wurtzite AlN (P63mc), Ge on Al's site next to Mg on Al's site, charge +1, spin 1/2, about Cs symmetry, nucleus: Al with 4 N at 1.89 Å, 2.86 Å from the atom with the most spin by r²SCAN on HSE06 geometries (remark: the isotropic part lacks core polarization) → isotropic component of the aluminum-27 hyperfine interaction 6.75 MHz, ²⁷Al dipolar hyperfine coupling b (A∥ = a_iso + 2b) 0.38 MHz
alpha-Al2O3 (R-3c), interstitial Ru, charge +1, spin 1/2, about Ci symmetry, nucleus: Al with 6 O at 1.82 to 1.99 Å, 3.73 Å from the atom with the most spin, mean of 2 alike by HSE06 hybrid DFT (remark: the isotropic part lacks core polarization) → isotropic component of the aluminum-27 hyperfine interaction 9.27 MHz, ²⁷Al dipolar hyperfine coupling b (A∥ = a_iso + 2b) 1.05 MHz